Calculated properties

crystal  space group  observed  method  result
Cs2LiVO4  Cmc21  -  r2SCAN+rVV10  density 4.38 g/cm^3; E_compound − E_competing phases -27 meV per atom; cohesive energy Ec 4.93 eV atom⁻¹
trigonal indium sulphide  -  density 4.75 g/cm³ (γ, layered, stabilised with As)  optB86b-vdW  density 4.73 g/cm^3; E_compound − E_competing phases 23 meV per atom
AcMo2O8Rb  I-4, No. 82  -  r2SCAN meta-GGA  density 5.42 g/cm^3; cohesive energy Ec 5.83 eV atom⁻¹
As3Lu2O12Rb3  Ia-3d, No. 230  -  r2SCAN meta-GGA  density 5.65 g/cm^3; cohesive energy Ec 4.92 eV atom⁻¹
CuRbTe3Ti  C2221, No. 20  -  r2SCAN meta-GGA  density 4.71 g/cm^3; cohesive energy Ec 3.50 eV atom⁻¹
NiAlSi2  P3m1  -  r2SCAN+rVV10  density 3.85 g/cm^3; E_compound − E_competing phases 17 meV per atom; cohesive energy Ec 4.95 eV atom⁻¹; DOS at the Fermi level 0.26 per eV per atom
chromium disulfide (CrS2)  C2/m, No. 12  -  r2SCAN+rVV10  density 3.64 g/cm^3; cohesive energy Ec 4.16 eV atom⁻¹
Au2CsZn2  I4/mmm, No. 139  -  r2SCAN+rVV10  density 9.16 g/cm^3; E_compound − E_competing phases 122 meV per atom; cohesive energy Ec 2.50 eV atom⁻¹; DOS at the Fermi level 0.28 per eV per atom
PdTe2Ti  P3m1, No. 156  -  r2SCAN+rVV10  density 6.56 g/cm^3; cohesive energy Ec 4.28 eV atom⁻¹
ErRhO3  Pnma  -  r2SCAN meta-GGA  density 9.48 g/cm^3; E_compound − E_competing phases -49 meV per atom
BeO6Si2Zn  C2, No. 5  -  r2SCAN meta-GGA  density 3.09 g/cm^3; cohesive energy Ec 5.89 eV atom⁻¹
Fe6GeSi  P-6m2  -  r2SCAN meta-GGA  density 7.61 g/cm^3; E_compound − E_competing phases 46 meV per atom; cohesive energy Ec 4.66 eV atom⁻¹; DOS at the Fermi level 0.57 per eV per atom